Computed values

According to PET-OMAD-S (machine-learned potential), a neutral Ru vacancy in RuPt [P4/nmm] (36-atom cell, Ru-rich) has a formation energy of 2.20 eV.

According to LDA, tetragonal CaPtPdGa₂(100) surface [P4/nmm, tetragonal] (4.1 Å thick) (remark: doubtful: it includes the strain energy of another functional's geometry) has a surface energy of 1.29 J/m².

According to PBEsol, substitutional Cr on the vanadium site (Cr_V) in a sheet of HfVS₂Se₂ (1 of 6 replaced) has a work function of 5.49 eV.

At the PBEsol level, a (001) film of Y₂PtSi (thickness t ≈ 7 Å (ordered-cell indices), Sc substitution at the outermost Y sites) shows a mean distance to the nearest neighbour of 2.708 Å, a height between the outermost atoms of 5.404 Å and a distance from a replaced site to the nearest atom of the rest of the film of 2.622 Å.

At the LDA level, the (100) surface of MgCdZnS3 [Imm2] (7.9 Å film) shows an electron affinity of 4.26 eV.

According to PBEsol, substitutional As on the N site (As_N) in orthorhombic Ti₄N [Cmmm, orthorhombic] (1 of 6 replaced) has a density of states within about 0.4 eV of the Fermi level of 0.936 states/eV per atom.

According to r²SCAN, monoclinic Hg₄BeSTe₄ [Cm, monoclinic] has a lattice constant b of 4.436 Å, a density of 7.271 g/cm³, a mean distance to the nearest neighbour of 2.634 Å and a mean distance from Hg to its 4 nearest neighbours of 2.760 Å.

At the HSE12 level, substitutional Pd on the Mo site (Pd_Mo) in α-molybdenum diboride [P6/mmm, hexagonal] (Pd doping level: 6.25%) shows a density of states within about 0.4 eV of the Fermi level of 0.308 states/eV per atom.